Be3HgTe4 [P-43m] by HSE06 → calculated smallest direct gap 1.770 eV